formula  space group  case  theory  remark  base-10 logarithm of the permeability in atoms per meter per second at 100 °C  base-10 logarithm of the permeability in atoms per meter per second at 400 °C  base-10 logarithm of the permeability in atoms per meter per second at 800 °C
cubic PtAl2  Fm-3m  fluorine diffusing interstitially, at 1 bar F2, assuming a dilute solution and no compound formation  PBEsol + harmonic transition-state theory on rescaled r²SCAN geometries and vibrations  not checked against measurements; the lowest interstitial has a host atom off its site, which may take a high barrier to reach; in the undisturbed crystal it would dissolve less, bind to vacancies more strongly and perhaps move faster; an unconverged hop may be higher; reaching this path from the most stable site may cost more; beyond the dilute limit, so only a formal value  38.7  29.6  25.5